Ta2AlC (space group P63/mmc), interstitial F, under 1 bar each of HF and H2, if no compound forms by RPBE on rescaled r2SCAN geometries (remark: not checked against measurements) → log10 of the fluorine solubility (atoms per host atom) at 100 °C -17.0, log10 of the fluorine solubility (atoms per host atom) at 400 °C -11.5, log10 of the fluorine solubility (atoms per host atom) at 800 °C -8.9